Calculated properties

r2SCAN+rVV10 run on α-cristobalite SiO2(101) with 4.9 single silanols per nm², gain peak (mostly the torsion of OH bonded to Si) in the infrared difference spectrum (after less before, reacting groups only, field normal to the surface, 20 cm-1 line width) of the step O-SiMe3* + AlMe2(OiPr) → O-AlMe(OiPr)* + SiMe4 (earlier: SiMe3(NMe2) binds at O-H and loses NMe2 as HNMe2), 1.6 nm² cell (remark: such values missed their lab check in r2SCAN+rVV10; the product may have lower forms) finished: harmonic wavenumber = 1044 cm-1
r2SCAN+rVV10 on r2SCAN geometries run on interstitial Ag in OH-containing a-SiO2 at one OH group per six Si, charge state +1, averaged over cells (remark: not checked against measurements; the glass is a bond-switching model) finished: barrier to migrate 10 Å from its lowest site = 0.68 eV
r²SCAN run on Ga2O3 in the amorphous phase, Ga atom (with a share of the trapped electrons; neighbours O at 1.83, 1.92 and 1.96 Å; nearest metal Ga at 2.51 Å; 1.61 Å from the defect) at an O vacancy (charge 0; the missing O was bonded to 3 Ga; nearest metals Ga at 1.6 Å, Ga at 1.6 Å, Ga at 2.7 Å, Ga at 3.1 Å and Ga at 3.6 Å) (remark: a learned potential made the glass) finished: gain of s electrons in the atom's sphere (relative to the same atom without the defect) = 0.09
PBEsol run on tantalum monocarbide [Fm-3m], shear plane (111), shear direction [11-2], remaining stresses zero (remark: the same calculation in r2SCAN missed its lab check; in r2SCAN an instability sets in before the peak) finished: ideal shear strength (first peak of the true stress) = 61.0 GPa
PBE0-D3(BJ)//ωB97X-D3(BJ) run on gaseous Sc(OEt)3, name: triethoxoscandium (remark: not checked against measurements) finished: vertical ionization energy = 8.69 eV, adiabatic ionization energy = 8.49 eV, vertical electron affinity = 0.20 eV, adiabatic electron affinity = 0.33 eV, anion vertical detachment energy = 0.68 eV
DD-RSH-CAM run on Al4Sb3As [P-43m], Au on the Al site, chemically ordered alloy finished: distance from the Au atom to its nearest neighbour, As (charge -1) = 2.53 Å, displacement of the Au atom from the lattice site (charge -1) = 0.13 Å
r2SCAN + Kubo-Greenwood on PBEsol geometries run on rhodium metal [Fm-3m], Re randomly substituted for Rh, concentration of 2.9 per 100 host sites, no thermal vibrations, isotropic average finished: residual resistivity = 5.3 μΩ cm, residual resistivity per defect concentration = 1.8 μΩ cm per % of sites
HSE06 run on a-InGaZnO4 obtained at a quenching rate of 3 K ps⁻¹, interstitial H (charge 0; as H on metal; nearest metals Zn at 1.7 Å, Zn at 1.7 Å, Ga at 2.8 Å, In at 3.1 Å and In at 3.2 Å) (remark: not checked against measurements; a learned potential made the glass; the structure isn't a minimum in HSE06) finished: energy relative to the mean of the two neighbouring charge states (positive if this form is never stable, counting only the hydride at -1) = 2.10 eV
G₀W₀@r2SCAN + r2SCAN relaxation energies run on trigonal yttrium oxyfluoride, Re on the Y site (remark: spin-orbit coupling matters here, and is left out; less sure for a partly filled d or f shell; an unsure finite-size correction; the carriers may be the host's own; a charge may not be stable; the host's gap may be too narrow; not converged with the cell's size; not checked against measurements) finished: transition level above valence band (+4/+3) = 1.14 eV
rev-vdW-DF2 run on C2H5 adsorbed on the Ru(0001) surface with 1.9 preadsorbed EtCp ligands per nm², supercell area of 1.59 nm² finished: shortest bond from adsorbate C to surface Ru = 2.16 Å, shortest bond from adsorbate H to surface Ru = 1.97 Å, longest C-H bond length within the adsorbate = 1.15 Å, C-C bond length within the adsorbate = 1.53 Å
optB86b-vdW run on GaS-supported PtSSe layer (Se-Pt-S bottom to top) in AbbA AcB registry, stacking notation starts at the bottom, capitals mark anions, common in-plane lattice imposed on the layers (remark: not checked against measurements; sensitive to the choice of valence shells) finished: energy relative to AbbA BaC stacking = 66.69 meV per unit cell, interlayer spacing between the facing atomic planes = 3.758 Å
r2SCAN on r2SCAN+rVV10 geometries run on substrate-free Hf0.5Zr0.5O2 film 6 cation layers thick, cut parallel to the (001) plane of the tetragonal P42/nmc crystal, uncapped, strained +1.5% along both in-plane axes, Hf and Zr each occupying every other cation plane, face indexed on a 3.6 × 3.6 × 5.2 Å lattice (remark: not checked against measurements) finished: energy of the equally strained crystal that it was cut from relative to the bulk monoclinic (P21/c) phase without strain = 134.3 meV per cation